Calculations on Ag3ZnGaAl (P21/m) with r2SCAN yield an ε″ (interband, 0.5 eV) of 161, an ε″ (interband, 0.75 eV) of 103, an ε″ (interband, 1 eV) of 62, an ε″ (interband, 1.25 eV) of 41, an ε″ (interband, 1.5 eV) of 30 and an ε″ (interband, 2 eV) of 18.
With r2SCAN, we obtain for RuTi6As2 (P-62m) an ε″ (interband, 0.5 eV) of 84, an ε″ (interband, 0.75 eV) of 52, an ε″ (interband, 1 eV) of 39, an ε″ (interband, 1.25 eV) of 37, an ε″ (interband, 1.5 eV) of 32 and an ε″ (interband, 2 eV) of 23.
With r2SCAN, we obtain for Y3Zn2Si4 (C2/m) an ε″ (interband, 0.5 eV) of 23, an ε″ (interband, 0.75 eV) of 20, an ε″ (interband, 1 eV) of 24, an ε″ (interband, 1.25 eV) of 23, an ε″ (interband, 1.5 eV) of 24 and an ε″ (interband, 2 eV) of 25.
With r2SCAN, we obtain for MgCa12Sr3 (P4/mmm) an ε″ (interband, 0.5 eV) of 45, an ε″ (interband, 0.75 eV) of 20, an ε″ (interband, 1 eV) of 17, an ε″ (interband, 1.25 eV) of 15, an ε″ (interband, 1.5 eV) of 9.2 and an ε″ (interband, 2 eV) of 3.7.
With r2SCAN, we obtain for CuPaSi (P63/mmc) an ε″ (interband, 0.5 eV) of 66, an ε″ (interband, 0.75 eV) of 56, an ε″ (interband, 1 eV) of 25, an ε″ (interband, 1.25 eV) of 22, an ε″ (interband, 1.5 eV) of 27 and an ε″ (interband, 2 eV) of 23.
Calculations on Zn4LaCa2 (Immm) with r2SCAN yield an ε″ (interband, 0.5 eV) of 89, an ε″ (interband, 0.75 eV) of 60, an ε″ (interband, 1 eV) of 34, an ε″ (interband, 1.25 eV) of 24, an ε″ (interband, 1.5 eV) of 21 and an ε″ (interband, 2 eV) of 9.9.
Calculations on Co2Sc2Pa (Immm) with r2SCAN yield an ε″ (interband, 0.5 eV) of 35, an ε″ (interband, 0.75 eV) of 27, an ε″ (interband, 1 eV) of 25, an ε″ (interband, 1.25 eV) of 28, an ε″ (interband, 1.5 eV) of 28 and an ε″ (interband, 2 eV) of 29.
With r2SCAN, we obtain for Co5Ti4Sc (P4/mmm) an ε″ (interband, 0.5 eV) of 35, an ε″ (interband, 0.75 eV) of 15, an ε″ (interband, 1 eV) of 10, an ε″ (interband, 1.25 eV) of 12, an ε″ (interband, 1.5 eV) of 15 and an ε″ (interband, 2 eV) of 20.
With r2SCAN, we obtain for Y5In (P4/mmm) an ε″ (interband, 3 eV) of 12 and an ε″ (interband, 5 eV) of 4.4.
With r2SCAN, we obtain for Au3Hf (I4/mmm) an ε″ (interband, 3 eV) of 10 and an ε″ (interband, 5 eV) of 9.9.
Calculations on AuYAs2 (Cmce) with r2SCAN yield an ε″ (interband, 0.5 eV) of 14, an ε″ (interband, 0.75 eV) of 14, an ε″ (interband, 1 eV) of 16, an ε″ (interband, 1.25 eV) of 20, an ε″ (interband, 1.5 eV) of 23 and an ε″ (interband, 2 eV) of 23.
With r2SCAN+rVV10, we obtain for La6As2P3Te (C2/m) an ε″ (interband, 0.5 eV) of 0.75, an ε″ (interband, 0.75 eV) of 0.27, an ε″ (interband, 1 eV) of 0.24, an ε″ (interband, 1.25 eV) of 1.3, an ε″ (interband, 1.5 eV) of 4.1 and an ε″ (interband, 2 eV) of 7.3.